DFT results

## Cu6MgS6 [R-3m]
r²SCAN results
colour CIELAB (L*): 49
colour CIELAB (a*): -3
colour CIELAB (b*): -8
colour CIELAB (C*): 9

## orthorhombic TaW2Si6 [C222]
r²SCAN results
colour CIELAB (L*): 77
colour CIELAB (a*): -1
colour CIELAB (b*): 1
colour CIELAB (C*): 1

## tetragonal Pd12GaSn3 [P4/mmm]
r²SCAN results
colour CIELAB (L*): 85
colour CIELAB (a*): -1
colour CIELAB (b*): 3
colour CIELAB (C*): 3

## tetragonal VCoRu2 [P4/mmm]
r²SCAN results
colour CIELAB (L*): 88
colour CIELAB (a*): -1
colour CIELAB (b*): 3
colour CIELAB (C*): 3

## tetragonal EuC2 [I4/mmm]
r²SCAN results
colour CIELAB (L*): 42
colour CIELAB (a*): 14
colour CIELAB (b*): 14
colour CIELAB (C*): 20

## tetragonal La2Ir3AgGa4 [P-4m2]
r²SCAN results
colour CIELAB (L*): 79
colour CIELAB (a*): -1
colour CIELAB (b*): 1
colour CIELAB (C*): 2

## cubic NiInGe [F-43m]
r²SCAN results
colour CIELAB (L*): 81
colour CIELAB (a*): -8
colour CIELAB (b*): -9
colour CIELAB (C*): 12

## orthorhombic YScHf [Cmcm]
r²SCAN results
colour CIELAB (L*): 78
colour CIELAB (a*): 0.00
colour CIELAB (b*): -2
colour CIELAB (C*): 2

## monoclinic Sr2Ga2Si [C2/m]
r²SCAN results
colour CIELAB (L*): 74
colour CIELAB (a*): -3
colour CIELAB (b*): 2
colour CIELAB (C*): 3

## monoclinic Zr4SiTe5 [C2/m]
r²SCAN+rVV10 results
colour CIELAB (L*): 70
colour CIELAB (a*): 1
colour CIELAB (b*): 9
colour CIELAB (C*): 9

## rhombohedral LaMgAg4Al2 [R-3m]
r²SCAN results
colour CIELAB (L*): 79
colour CIELAB (a*): -1
colour CIELAB (b*): 8
colour CIELAB (C*): 8

## orthorhombic BaMgAg2Au [Imm2]
r²SCAN results
colour CIELAB (L*): 86
colour CIELAB (a*): -3
colour CIELAB (b*): 6
colour CIELAB (C*): 7